[CCSD(T) with measured sublimation enthalpies and rev-vdW-DF2's formation energy of the solid] the reaction 3 Ir(EtCp)(cod)(g) + 5 SiH2Cl2(g) → Ir3Si5(s) + 3 cyclo[C(CHCH3)CHCHCHCH](g) + 3 CHCCCH(g) + 6 C2H2(g) + 21/2 H2(g) + 10 HCl(g), cod: 1,5-cyclooctadiene: reaction enthalpy at 298 K = 31.93 eV
[HSE06 on r²SCAN geometries] P-doped Ge (Fd-3m, 6.8×10²⁰ cm⁻³, 1.56 at.% substitutional P), periodically doped with neutral impurities, r2SCAN cell parameters from before doping, excluding SOC, CB edge read at the L point (remark: not checked against measurements): dopant scattering potential for electrons (rms matrix element times cell volume, between states 0.96 Å⁻¹ apart and 0.02 eV from the band edge) = 110 eV Å³
[r2SCAN meta-GGA] a-InGaZnO (In:Ga:Zn = 1:3:6), H atom (neighbours Zn at 1.67 Å (which has 3 O), In at 2.32 Å (5 O); nearest O at 2.72 and 2.74 Å) at an O vacancy holding one H (charge 0; as H on metal; the missing O was bonded to 1 In, 2 Ga and 1 Zn; nearest metals Ga at 1.7 Å, Ga at 1.9 Å, Zn at 1.9 Å, In at 2.6 Å and Ga at 3.2 Å) (remark: a learned potential made the glass; this form is never the stable one in HSE06): net s spin on the atom (in its PAW sphere) = 0.058 electrons
[ωB97M-V/SMD//B3LYP-D4] Si-O bond breaking by OH⁻ (aqueous, SiO_xN_y cluster model Si(NHSiH3)2(OH)-OSiH3), 3 extra explicit H2O, [etchant] = 1 M, associative pathway (remark: this method missed its lab check): Gibbs energy of the reactant complex relative to the separated reactants (25 °C) = -0.8 kJ/mol, Gibbs energy of the first transition state relative to the separated reactants (Si-O forms, 25 °C) = 38.2 kJ/mol, Gibbs energy of the intermediate relative to the separated reactants (adduct, 25 °C) = 1.1 kJ/mol, Gibbs energy of the second transition state relative to the separated reactants (Si-O breaks, 25 °C) = 33.7 kJ/mol, Gibbs energy of the product complex relative to the separated reactants (25 °C) = -4.8 kJ/mol
[r2SCAN meta-GGA] amorphous In-Ga-Zn oxide (In:Ga:Zn = 1:1:4), O atom (bonded to 1 In and 3 Zn; 2.54 Å from the defect) at an O vacancy (charge +2; the missing O was bonded to 1 In and 3 Zn; nearest metals Zn at 2.0 Å, Zn at 2.3 Å, In at 2.4 Å, Zn at 2.6 Å and Zn at 3.3 Å) (remark: not checked against measurements; a learned potential made the glass; without the cell's charged background, about 0.2 eV higher per unit of positive charge; with the core hole its sign may differ): initial-state O 1s binding-energy shift (relative to its element's mean in the defect-free film) = 0.74 eV, initial-state O 1s binding-energy shift (relative to the same atom without the defect) = 0.80 eV
[B2GP-PLYP-D3(BJ)//ωB97X-D3(BJ)] gaseous W(CO)3(PH3)⁺, doublet, cation of: tricarbonyl(phosphine)tungsten: electronic energy of the quartet relative to the doublet = 0.53 eV
[r²SCAN molecular dynamics] adsorbate-free buckled-dimer Si(100)-p(2×2) surface, one impact of a neutral 50 eV Ar atom, incident at 55° from the normal, on a line that passes 0.80 Å from Si at the top and 1.31 Å from Si 1.4 Å below the top, slab at 0 K (remark: one trajectory, not a mean): kinetic energy of the atoms that stay (at the run's end, after 178 fs) = 5.46 eV, gain in potential energy (at the run's end, after 178 fs) = 15.39 eV, energy carried off by the damping that stands for the surrounding solid (at the run's end, after 178 fs) = 7.30 eV
[LAK on r²SCAN geometries] amorphous indium gallium oxide with an atomic In:Ga ratio of 1:2, metal with the most spin at an O vacancy (charge +1) (remark: not checked against measurements; a learned potential made the glass; the isotropic part lacks core polarization; such forms are almost never the stable ones; some sites may ionize in a larger cell): isotropic ⁶⁹Ga hyperfine coupling (highest of 19 sites where that is Ga) = 4059 MHz, scatter (1σ) of the isotropic ⁶⁹Ga hyperfine coupling (over 19 sites where that is Ga) = 857 MHz
[ωB97M-V/SMD//B3LYP-D4 with no outer waters] aqueous [VO2(C3H4O4)(H2O)3]⁺, distorted octahedral, singlet, ligand bound by 1 carboxyl O, protonated at carboxyl O ×2; ligand, in any protonation state: malonate: Wiberg bond order from V to the ligand's carboxyl O = 0.16, lowest Wiberg bond order from V to oxo = 1.93, highest Wiberg bond order from V to oxo = 1.94, lowest Wiberg bond order from V to water = 0.19, highest Wiberg bond order from V to water = 0.35
[ωB97M-V/SMD//B3LYP-D4 with 12 explicit outer waters] the aqueous equilibrium [Ti(OH)4(H2O)2] + C2H5NO2 ⇌ [Ti(C2H4NO2)(OH)3(H2O)] + 2 H2O, ligand, in any protonation state: glycinate (remark: not checked against measurements, and ωB97M-V/SMD's mean absolute error on binding constants is 1.8 log units): log10 of the equilibrium constant at 25 °C = 7.4, standard Gibbs energy of reaction at 25 °C = -42.0 kJ/mol
[r²SCAN+rVV10] wurtzite-structure AlN with 16.7% of its cation sites occupied by Sc, (0001) growth plane, +2% biaxial strain, disorder represented by a single quasi-random Al40Sc8N48 supercell: effective coordination number of Al = 4.0, mean bond length of Al = 1.914 Å, effective coordination number of Sc = 4.0, mean bond length of Sc = 2.086 Å, effective coordination number of N = 3.9, mean bond length of N = 1.932 Å
[r²SCAN with HSE06 band edges] tetragonal germanium dioxide, Si substitutional on O (Si_O) (remark: an unsure finite-size correction; such peaks were too low in GaN): emission peak if radiative (hole capture at charge +2) = 1.23 eV